adsorbate-free Mo(110), adsorbed product of the step WCl4* → WCl3* + Cl* (earlier: WCl5 dissociates at its bond to Cl), at a coverage of 0.89/nm²; r2SCAN on r2SCAN+rVV10 geometries (remark: the product may have lower forms); post-adsorption work function φ: 4.22 eV
adsorbate-free Ru(0001), intact adsorbed HfCp2Me2, at a coverage of 0.99/nm²; r2SCAN on r2SCAN+rVV10 geometries (remark: at best metastable, as a reacted form is lower); post-adsorption work function φ: 3.77 eV